Simulation summary

r2SCAN+rVV10 gives C18H12N2NiS2 [P21/c] an energy above the convex hull of 180 meV atom⁻¹, an atomization energy per atom of 5.36 eV per atom and a density ρ of 1.86 g/cc.